Simulation summary

- iron palladium [#166]: r2SCAN heat of formation -0.03 eV/atom
- ordered HfBr1.5Cl1.5 [#59]: r²SCAN+rVV10 crystallographic density Dx 5.19 g cm⁻³, signed distance to the hull of all other phases (positive above) 29 meV/atom, cohesive energy (E_coh) 4.47 eV/atom